First-principles data

Calculations on monoclinic MgBi2S6 [C2/m] with MACE-MPA-0 (machine-learned potential) yield a wavenumber of the lowest-lying optical phonon at the Brillouin zone centre (negative if imaginary) of -79.34 1/cm. With r2SCAN, we obtain for hexagonal ScCuSi [P63/mmc] (biaxially strained by -1.6% in the (0001) plane) a wavenumber of the lowest-lying optical phonon at the Brillouin zone centre (negative if imaginary) of -125.9 1/cm. Calculations on hexagonal YNiZn4 [P-6m2] with PBEsol yield an elastic stiffness c33 of 208.2 GPa, an elastic stiffness c44 of 57.21 GPa, an orientationally averaged unscreened plasma frequency of 4.652 eV, an intraband plasma energy for polarisation parallel to the basal plane of 4.308 eV, an unscreened plasma frequency along c of 5.273 eV and a direction-averaged ρλ of 12.01 10⁻¹⁶ Ω m². Calculations on trigonal TiSi5C6 [P3m1] with PBEsol yield a wavenumber of the lowest-lying optical phonon at the Brillouin zone centre (negative if imaginary) of 87.84 1/cm. Calculations on orthorhombic Ni2CuAl [Pmmm] with PBEsol yield a wavenumber of the lowest-lying optical phonon at the Brillouin zone centre (negative if imaginary) of 177.2 1/cm, an EPC constant λ of 0.130 and an electron mean free path at 300 K of 22.15 nm. With HISS, we obtain for tetragonal RhPdZnAl [P4mm] (remark: without LO-TO splitting) a maximum zone-center phonon frequency (no LO-TO splitting) of 342 1/cm. With SevenNet-l3i5 (machine-learned potential), we obtain for cubic Sc3MgO [Pm-3m] an arithmetic mean of the Voigt and Reuss shear moduli of 37.27 GPa, a Young's modulus (Voigt–Reuss–Hill average) of 99.55 GPa, an elastic stiffness c11 of 139.3 GPa, an elastic stiffness c12 of 81.86 GPa, an elastic stiffness c44 of 44.38 GPa and a Poisson's ratio (Hill) of 0.336. With r2SCAN, we obtain for orthorhombic MnCo2Sn3 [Cmmm] (biaxially strained by -1% in the (100) plane) a V/N of 17.5 Å³ per atom. Calculations on rhombohedral CaHgI2 [R-3m] (biaxially strained by +1.5% in the (11-20) plane) with rev-vdW-DF2 yield a calculated bandgap of 3.35 eV. Calculations on tetragonal Ta8Ag [I4/mmm] with HSE06 yield a density of states N(E) averaged over approximately E_F ± 0.2 eV of 0.636 states/eV per atom. With PBEsol, we obtain for monoclinic CsRbH4N2 [Pm] a V/N of 16.0 Å³ per atom. With LDA, we obtain for tetragonal KCsLiVTe4 [I-4] a reciprocal of the direction-averaged inverse hole effective mass of 1.167 m_0. With PBEsol, we obtain for Al3InSe4 [Pm-3m] (+0.8% uniaxial strain along [110]) a wavenumber of the lowest-lying optical phonon at the Brillouin zone centre (negative if imaginary) of 55.93 1/cm. Calculations on rhombohedral Ca2TlIO6 [R3] with PBEsol yield a K_0 of 80 GPa. Calculations on CdRh2Zn [Fm-3m] with HSE06 yield a Poisson's ratio (Hill) of 0.331, an aggregate compressional wave velocity V_P of 4.809 km/s, a polycrystalline shear wave velocity of 2.415 km/s and an elastic Debye temperature θ_D of 327.5 K. With HSE06, we obtain for Rb2Na2MgZn3As4 [Fmm2] (at 3 GPa) a wavenumber of the lowest-lying optical phonon at the Brillouin zone centre (negative if imaginary) of 78.91 1/cm. Calculations on orthorhombic RbBeCl3 [Cmc21] with PET-OMat-S (machine-learned potential) (remark: without LO-TO splitting) yield a maximum zone-center phonon frequency (no LO-TO splitting) of 610 1/cm. With SOGGA, we obtain for cubic Lu2NiZn [Fm-3m] an elastic stiffness c44 of 47.26 GPa, an orientationally averaged unscreened plasma frequency of 4.519 eV, a direction-averaged ρλ of 13.51 10⁻¹⁶ Ω m², a Poisson's ratio (Hill) of 0.293, an aggregate compressional wave velocity V_P of 3.736 km/s and a polycrystalline shear wave velocity of 2.020 km/s. Calculations on L12 TiIr3 with r2SCAN yield a wavenumber of the lowest-lying optical phonon at the Brillouin zone centre (negative if imaginary) of 129.3 1/cm. Calculations on PN2F5 [P1] (at 3 GPa) with SevenNet-l3i5+D3(BJ) (machine-learned potential) (remark: doubtful: it relaxed to a cell whose proportions differ from the given one's by over 8%) yield a wavenumber of the lowest-lying optical phonon at the Brillouin zone centre (negative if imaginary) of 50.78 1/cm. With MACE-MPA-0 (machine-learned potential), we obtain for monoclinic RbKAuAs [P21/m] (biaxially strained by -0.75% in the (010) plane) a V/N of 32.1 Å³ per atom. Calculations on KInMo2O8 [P-3m1] with PBEsol yield an ε(0) of 7.3. With r²SCAN+D3(BJ), we obtain for monoclinic strontium superoxide [P2/m] an E_f of -1.02 eV per atom. Calculations on rhombohedral YZrFeAl3 [R3m] with PBEsol yield a polycrystalline shear wave velocity of 3.581 km/s and an elastic Debye temperature θ_D of 455.6 K.